[HSE06 hybrid DFT] monoclinic Nb₄W₂C₅ in C2, selenium atom occupying a carbon lattice site (site 4 of 5), 1 in 15: density of states N(E) averaged over approximately E_F ± 0.4 eV = 0.329 states/eV per atom
[HSE06 hybrid DFT] Sc3C in R-3m, (11-20) surface, 8.2 Å film: calculated band gap E_g = 0.00 eV